First-principles data

crystal & space group & system & functional & remark & result \\
\hline
LiSi & P3m1 & - & LDA & - & density of states within about 0.2 eV of the Fermi level 0.119 states/eV per atom \\
1T-NbTe$_{2}$ & - & external pressure of 1 GPa & r2SCAN & - & density of states within about 0.2 eV of the Fermi level 0.618 states/eV per atom; mean Fermi velocity 4.652 10⁵ m/s \\
tetragonal Al$_{7}$Ru & P4/mmm & - & AM05 & - & density of states within about 0.2 eV of the Fermi level 0.403 states/eV per atom \\
orthorhombic Sn$_{2}$Si$_{3}$ & Imm2 & external pressure of 6 GPa & r²SCAN+SOC & - & density of states within about 0.2 eV of the Fermi level 0.063 states/eV per atom \\
trigonal W$_{3}$Se$_{4}$Te$_{2}$ & P$\bar{3}$m1 & - & r²SCAN-L & - & density of states within about 0.2 eV of the Fermi level 0.311 states/eV per atom \\
hexagonal Nb$_{4}$C$_{2}$PS & P$\bar{6}$m2 & - & optB88-vdW & - & density of states within about 0.2 eV of the Fermi level 0.417 states/eV per atom \\
tetragonal Ru$_{2}$YGeSi & I4mm & (001) biaxial strain, ε = +2% & WC & doubtful: the average over energy may be far from the value at the Fermi level itself, and can even change the other way & density of states within about 0.2 eV of the Fermi level 0.472 states/eV per atom \\
trigonal SnGe$_{3}$C$_{2}$ & P3m1 & +1.6% (0001) biaxial strain, out-of-plane dimension fixed & LDA & - & density of states within about 0.2 eV of the Fermi level 0.112 states/eV per atom \\
tetragonal Pt$_{3}$Fe$_{2}$Mn & P4/mmm & - & LDA (VWN) & not the ground state & density of states within about 0.2 eV of the Fermi level 0.999 states/eV per atom; spin polarisation near the Fermi level -38.52 %; largest spin moment on one atom 3.530 μB \\
rhombohedral Mo$_{2}$Si$_{3}$C$_{5}$ & R3m & (0001) biaxial strain, ε = +1% & HISS & - & density of states within about 0.2 eV of the Fermi level 0.275 states/eV per atom; energy relative to the unstrained cell 3.482 meV/atom; mean in-plane stress, positive in tension 5.122 GPa \\
rhombohedral SnNiPtLa & R3m & - & r2SCAN & - & density of states within about 0.2 eV of the Fermi level 0.566 states/eV per atom; mean Fermi velocity 4.946 10⁵ m/s; Drude plasma energy (mean over directions) 4.611 eV; Drude plasma energy (in the basal plane) 5.235 eV; Drude plasma energy (along c) 2.993 eV; resistivity times mean free path, ρλ (mean over directions) 13.91 10⁻¹⁶ Ω m² \\
trigonal Ga$_{2}$NP & P3m1 & (10$\bar{1}$0) biaxial strain, ε = +1.2% & r2SCAN & doubtful: the average over energy may be far from the value at the Fermi level itself, and can even change the other way & density of states within about 0.2 eV of the Fermi level 0.065 states/eV per atom \\